Task: estimate the transition-state theory on HSE06-D3(BJ)//r²SCAN+rVV10 result for the reaction H* + H* → H2(g) (recombinative desorption) at the two atoms of one dimer (Si-H and Si-H) on otherwise clean Si(001)-2×1 with one As atom occupying the closest equivalent top site that is not bonded to the site (2.36 nm² cell) (remark: r2SCAN+rVV10 missed its lab check on barriers).
Answer: log10 of the rate constant in s⁻¹ at 400 °C -5.0, log10 of the rate constant in s⁻¹ at 600 °C -0.8, log10 of the rate constant in s⁻¹ at 800 °C 1.9 and log10 of the rate constant in s⁻¹ at 1000 °C 3.7

Task: estimate the RPBE//rev-vdW-DF2 result for AlB2-type titanium diboride (remark: not checked against measurements).
Answer: formation enthalpy at 298 K including harmonic vibrational contributions -1.039 eV per atom

Q: What does r²SCAN + one-dimensional multiphonon theory with HSE06 coupling give for substitutional Rh on the Zr site in m-zirconium oxide (net spin 3 μB at charge +2 and 2 μB at charge +1) (remark: the same atoms are lower as another defect; the host also self-traps holes; other routes probably dominate; such values missed their lab check badly, and real capture can be far faster)?
A: The direct multiphonon hole capture cross-section at 300 K, charge state +1 is 7.4e-22 cm².

Task: estimate the HSE06-D3(BJ)//r²SCAN+rVV10 result for the reaction OH* + CF3COOH → O2CCF3* + H2O (surface group's replacement) on hydroxylated MgO(111) with 13.1 bridging OH per nm² (0.91 nm² cell) (remark: not checked against measurements; a barrierless path may exist; a higher saddle may lie on the way; a lower path may exist; the saddle covers only a later part of the step; the saddle may be that of another motion).
Answer: E_a from the start of the path 0.94 eV, E_TS relative to separated reactants -0.35 eV and reverse barrier from an intermediate 1.00 eV

Q: What does DFT-PBEsol give for antipolar orthorhombic (Pbca) Hf0.5Zr0.5O2 with Mg on 3.12% of the cation sites and compensating vacancies on 1.56% of the O sites (clamped to the polar phase's (111) plane at +2% biaxial strain, in its own lowest orientation, one quasi-random Zr16Hf15MgO63 cell) (remark: not checked against measurements)?
A: The energy relative to the polar orthorhombic Pca2_1 film is -0.1 meV per formula unit.

Q: What does r²SCAN+rVV10 give for an N dangling bond bonded to two Si and one Ga, close to the interface of Si3N4 on polar GaN faces (1.1 Å into the amorphous Si3N4 from interface 1, the Ga face, (0001), of GaN against Si3N4, total charge 0, reaction: N• + H2 → N-H + H) (remark: one path at one site in one model; the released atom ends up bonded, not free; not checked against measurements)?
A: The energy of the reaction-path starting point relative to the neutral dangling bond and H2 at infinite separation is 1.71 eV, the apparent activation energy relative to the separated neutral dangling bond and gas-phase H2 is 1.90 eV and the E(separated products) − E(separated reactants) is 0.60 eV.

Q: What does HISS give for V_O + 2 H near the amorphous SiO2/amorphous InGaZnO4 interface, model 2 (0.5 Å into the amorphous InGaZnO4 from interface 1) (remark: one site in one model; includes a wider rearrangement of the stack; not checked against measurements)?
A: The total binding energy with respect to 2 isolated H atoms (positive = stable), with the charge state held at 0 is 5.53 eV and the binding energy of 2 H relative to free atoms (positive = bound), with the Fermi level at the conduction band minimum of amorphous InGaZnO4 is 5.53 eV.

Q: What does rev-vdW-DF2//r²SCAN+rVV10 give for an inhibitor layer of dichlorodimethylsilane (bound by SiMe2Cl2 + H* → SiC2H6Cl* + HCl) on methylated a-SiO2 slab modeling SiOCH, bearing 2.8 Si-CH3 groups and 1.4 OH groups per nm² (1.45 nm² cell) (remark: r2SCAN+rVV10 missed its lab check on layers' densities and losses; another form might fill its gaps; one patch of a glass that a learned potential made; the slab may have a lower form; this layer may not form)?
A: The saturated surface coverage, with filling stopped when sites run out or the energy gain per further molecule is more than 0.5 eV below that of the first is 0.7 molecules per nm².

Q: What does DFT-PBEsol give for AsCuGeZr in P4/nmm, tetragonal (r2SCAN structure)?
A: The resistivity–mean free path product for transport along a, constant-λ approximation is 28.2 ×10⁻¹⁶ Ω m², the (ρ₀λ)_c, constant mean free path is 77.0 ×10⁻¹⁶ Ω m² and the resistivity-mean free path product ρλ in the constant-λ approximation (from the orientationally averaged conductivity) is 35.7 ×10⁻¹⁶ Ω m².

Q: What does DFT-r2SCAN give for an O atom (bonded to 1 In, 1 Ga and 2 Zn; 3.52 Å from the defect) at interstitial H (charge -1; as a hydroxyl; nearest metals Ga at 2.4 Å, In at 2.6 Å, Ga at 2.7 Å, Zn at 2.8 Å and In at 3.3 Å) in InGaZnO4 in the amorphous phase (remark: such values missed their lab check; a learned potential made the glass; it may ionize in a larger cell; metals trap two of the electrons, and in HSE06 such forms are almost never as stable as charge +1)?
A: The ¹⁷O quadrupole coupling C_Q (eQV_zz/h) is -2.07 MHz and the EFG tensor asymmetry is 0.49.

Q: What does RPBE//rev-vdW-DF2 give for the surface reaction SiHCl_ads → SiCl_ads + H_ads on single-crystal Co(0001) (remark: the path may rise further; only an estimate, as no saddle converged; further bonds break past the saddle)?
A: The forward barrier E_a,fwd, referenced to the adsorbed reactant is 0.42 eV.

Task: estimate the LAK ΔSCF on r²SCAN geometries result for an O atom (neighbours Zn at 1.95 Å (which has 4 O), In at 2.06 Å (5 O), In at 2.13 Å (6 O)) in amorphous In-Zn oxide (In:Zn = 5:1) (defect-free, quenched sample 2) (remark: not checked against measurements; a learned potential made the glass).
Answer: O 1s core-level binding energy shift relative to the O average in the defect-free film -0.66 eV

Q: What does r²SCAN+rVV10//rev-vdW-DF2 give for Mo(321) with adsorbed BHCl2 (remark: the same calculation in rev-vdW-DF2 missed its lab check on binding energies; some starts fell apart, so it may be short-lived)?
A: The Gibbs adsorption energy within the harmonic approximation at 200 °C and 10 Pa is -1.51 eV, the Gibbs adsorption energy within the harmonic approximation at 300 °C and 10 Pa is -1.24 eV and the Gibbs adsorption energy within the harmonic approximation at 400 °C and 10 Pa is -0.99 eV.

Q: What does r²SCAN with a full core hole give for a hydroxyl's O at interstitial H (charge +1) in amorphous In-Ga-O with In:Ga = 1:1 (remark: such values missed their lab check; a learned potential made the glass; some sites include a lasting rearrangement of the glass)?
A: The center of gravity of the O K-edge absorption from 528 to 548 eV (mean of the 3 sites coordinated to 2 In, 1 eV broadening, energy scale calibrated to the measured ZnO peak) is 539.36 eV, the E_centroid (O K-edge XAS, 528–548 eV, 1 eV broadening, calibrated to expt. ZnO peak, avg. of the 5 sites bonded to 2 In + 1 Ga) is 539.62 eV, the center of gravity of the O K-edge absorption from 528 to 548 eV (mean of the 3 sites coordinated to 3 In, 1 eV broadening, energy scale calibrated to the measured ZnO peak) is 539.02 eV, the E_centroid (O K-edge XAS, 528–548 eV, 1 eV broadening, calibrated to expt. ZnO peak, avg. of the 4 sites bonded to 1 In + 1 Ga) is 539.68 eV, the O K-edge onset shift relative to the same atom without the defect, averaged over 16 sites is 1.89 eV and the minimum signed shift among 16 sites of the O K-edge NEXAFS onset from that of the same atom in the defect-free cell is 1.13 eV.

Task: estimate the RPBE//r²SCAN+rVV10 result for the reaction C (second layer) + Si (top layer) → C (top layer) + Si (second layer) (direct exchange between the top two layers; the two bonded atoms swap places directly, with no adatom or vacancy to help) on Si(001)-(2×1):Cl at an in-plane strain of +3.0% (2.51 nm² cell) (remark: not checked against measurements).
Answer: forward reaction barrier, E_a,fwd 2.57 eV and reverse barrier from an intermediate 1.43 eV

Task: estimate the PBE0-D3(BJ)//ωB97X-D3(BJ) result for the unimolecular decomposition of FCN(g) to CN(g) and F(g) (parent molecule: cyanogen fluoride) (remark: not checked against measurements).
Answer: bond dissociation energy at 0 K 5.41 eV